DFT results

- NbWS3Te (Pmm2): OFR2 electronic DOS in a window of about ±0.4 eV centered on the Fermi energy 0.457 states/eV per atom
- CoNb3S6 (P6322, hexagonal), antimony atom occupying a niobium lattice site (site 1 of 2), 1 out of 12: GFN1-xTB (tight binding) electronic DOS in a window of about ±0.4 eV centered on the Fermi energy 1.037 states/eV per atom
- FeBiO4 (Cmmm, orthorhombic), neutral oxygen self-interstitial, 24-atom supercell: OFR2 electronic DOS in a window of about ±0.4 eV centered on the Fermi energy 0.295 states/eV per atom, near-EF spin polarization -25.62 %, largest single-site spin moment (m_max) 3.778 μB
- SrAgIn2 (Cmcm), neutral Ag-on-In antisite, 32-atom cell: r2SCAN+SOC electronic DOS in a window of about ±0.4 eV centered on the Fermi energy 0.382 states/eV per atom
- SrAg3Al2 (Cmcm, orthorhombic), neutral vacant silver site (8-fold site), 24-atom supercell: DFT-PBEsol electronic DOS in a window of about ±0.4 eV centered on the Fermi energy 0.409 states/eV per atom
- Ni5InTe (P4/mmm), neutral Ni-on-Te antisite, 28-atom cell: DFT-PBEsol electronic DOS in a window of about ±0.4 eV centered on the Fermi energy 1.062 states/eV per atom, near-EF spin polarization -4.94 %, net μ_spin per cell 0.530 μB, largest single-site spin moment (m_max) 0.235 μB
- Ti2WMoS8 (Imm2, orthorhombic), neutral tungsten-on-titanium antisite, 24-atom supercell: GFN1-xTB (tight binding) (remark: doubtful: the average over energy may be far from the value at the Fermi level itself, and can even change the other way) electronic DOS in a window of about ±0.4 eV centered on the Fermi energy 0.490 states/eV per atom
- HfNbSeTe3 (Pm), neutral Nb vacancy, 24-atom cell: rVV10 electronic DOS in a window of about ±0.4 eV centered on the Fermi energy 0.531 states/eV per atom
- Hf3Zr3GaSb2 (P-62m, hexagonal): DFT-PBEsol electronic DOS in a window of about ±0.4 eV centered on the Fermi energy 0.419 states/eV per atom, VRH shear modulus G 66.58 GPa, Hill-averaged Young's modulus 170.0 GPa, elastic stiffness c11 223.1 GPa, elastic stiffness c12 88.82 GPa, elastic stiffness c13 89.66 GPa
- LaCu4AsP2 (P4/nmm, tetragonal), neutral phosphorus-on-copper antisite, 32-atom supercell: vdW-DF-C09 electronic DOS in a window of about ±0.4 eV centered on the Fermi energy 0.226 states/eV per atom
- Ca2Pt4CuGe3 (P-4m2, tetragonal): AM05 electronic DOS in a window of about ±0.4 eV centered on the Fermi energy 0.489 states/eV per atom
- Zr2SbP (P63/mmc, hexagonal), hafnium atom occupying a zirconium lattice site, 1 out of 16: LAK electronic DOS in a window of about ±0.4 eV centered on the Fermi energy 0.278 states/eV per atom
- TaIrCo6 (P4/mmm, tetragonal), nickel atom occupying an iridium lattice site, 1 out of 4: DFT-PBEsol electronic DOS in a window of about ±0.4 eV centered on the Fermi energy 1.335 states/eV per atom, near-EF spin polarization -12.88 %, net μ_spin per cell 21.89 μB, largest single-site spin moment (m_max) 1.144 μB
- NbTi3O8 (Pmm2, orthorhombic), fluorine atom occupying an oxygen lattice site (site 2 of 6), 1 out of 16: DFT (r2SCAN) electronic DOS in a window of about ±0.4 eV centered on the Fermi energy 0.582 states/eV per atom
- L12 FePd3, scandium atom occupying an iron lattice site, 1 out of 8: DFT (r2SCAN) electronic DOS in a window of about ±0.4 eV centered on the Fermi energy 0.685 states/eV per atom, near-EF spin polarization -32.82 %, net μ_spin per cell 31.25 μB, largest single-site spin moment (m_max) 3.609 μB
- Pt2SSe2Te (Pm, monoclinic): rVV10 electronic DOS in a window of about ±0.4 eV centered on the Fermi energy 0.304 states/eV per atom
- Rh3Cu5 (R-3m, rhombohedral), neutral nitrogen interstitial, 32-atom supercell: optPBE-vdW electronic DOS in a window of about ±0.4 eV centered on the Fermi energy 0.788 states/eV per atom
- Cr12Fe2Ru (I4/m, tetragonal): DFT-PBEsol electronic DOS in a window of about ±0.4 eV centered on the Fermi energy 1.119 states/eV per atom, near-EF spin polarization 10.09 %, largest single-site spin moment (m_max) 1.264 μB, energy relative to the composition-weighted average of Cr4Ru and Cr4Fe in their I4/m forms 0.944 meV/atom
- NbW3Mo2C3 (P3m1), neutral Mo vacancy (site 1 of 2), 36-atom cell: r2SCAN+SOC electronic DOS in a window of about ±0.4 eV centered on the Fermi energy 0.438 states/eV per atom
- NbPt3 (P21/m), Mn substituting for Pt (site 1 of 4), 8.33% Mn: DFT-PBEsol electronic DOS in a window of about ±0.4 eV centered on the Fermi energy 0.561 states/eV per atom, near-EF spin polarization -14.79 %, net μ_spin per cell 3.098 μB, largest single-site spin moment (m_max) 3.209 μB
- WMo5Al2 (P-4m2, tetragonal), manganese atom occupying a tungsten lattice site, 1 out of 4: MS-PBEl electronic DOS in a window of about ±0.4 eV centered on the Fermi energy 0.469 states/eV per atom
- PtNb2S4Se2 (C2/m, monoclinic), neutral vacant niobium site, 27-atom supercell: hybrid DFT (HSE06) electronic DOS in a window of about ±0.4 eV centered on the Fermi energy 0.146 states/eV per atom
- BaZnIn3 (I4mm), Hg substituting for Zn, 1 in 5: DFT-PBEsol electronic DOS in a window of about ±0.4 eV centered on the Fermi energy 0.369 states/eV per atom
- LaIrSiN (P4/nmm): v2-sregTM electronic DOS in a window of about ±0.4 eV centered on the Fermi energy 0.328 states/eV per atom
- W3ReSe8 (Imm2, orthorhombic): DFT (r2SCAN) electronic DOS in a window of about ±0.4 eV centered on the Fermi energy 0.203 states/eV per atom
- Zr4AsN2S (P-6m2): BEEF-vdW electronic DOS in a window of about ±0.4 eV centered on the Fermi energy 0.362 states/eV per atom
- Pd4CuIn3 (P4/mmm, tetragonal), cadmium atom occupying a palladium lattice site (8-fold site), 1 out of 16: DFT (LDA) electronic DOS in a window of about ±0.4 eV centered on the Fermi energy 0.346 states/eV per atom
- FeIr3 (Pm-3m): DFT (LDA) electronic DOS in a window of about ±0.4 eV centered on the Fermi energy 1.162 states/eV per atom, near-EF spin polarization 0.64 %
- Ta3Mo4Cr (P4/mmm, tetragonal), iron atom occupying a chromium lattice site, 1 out of 4: BEEF-vdW electronic DOS in a window of about ±0.4 eV centered on the Fermi energy 0.640 states/eV per atom, near-EF spin polarization 5.54 %, net μ_spin per cell 1.64 μB, largest single-site spin moment (m_max) 1.976 μB
- BaPtBiO6 (P312, trigonal), neutral copper interstitial, 27-atom supercell: vdW-DF3-opt1 electronic DOS in a window of about ±0.4 eV centered on the Fermi energy 0.315 states/eV per atom
- Ti4CoAl3 (Cm): optB86b-vdW electronic DOS in a window of about ±0.4 eV centered on the Fermi energy 0.957 states/eV per atom
- VBr2I (Cmcm): r2SCAN+D3(BJ)-ATM electronic DOS in a window of about ±0.4 eV centered on the Fermi energy 0.399 states/eV per atom, near-EF spin polarization 98.81 %, largest single-site spin moment (m_max) 1.952 μB